First-principles data

Q: What does r²SCAN with spin-orbit coupling give for LaBi2Te2I5 [Pm]?
A: The Rashba coefficient of the conduction edge in r2SCAN is 2.42 eV Å, the share of the conduction edge's spins on one axis in r2SCAN is 50 %, the overall share of the conduction edge's spins on one axis in r2SCAN is 50 % and the valley splitting of the valence edge in r2SCAN is 0.000 meV.